{"formula": "orthorhombic perovskite lanthanum orthochromite", "xc": "PBE0", "remark": "not the ground state", "net moment [μB/atom]": 0.60}
{"formula": "Ti2Si3C3Sn2", "sg": "R3m", "xc": "LDA", "net moment [μB/atom]": 0.05}
{"formula": "Mn3Co2Ni7 intermetallic", "sg": "No. 10", "xc": "r2SCAN", "net moment [μB/atom]": 1.54}
{"formula": "Fe9CoPd2 intermetallic", "sg": "No. 123", "case": "+1.5% biaxial strain in the (001) plane", "xc": "r2SCAN", "net moment [μB/atom]": 2.32}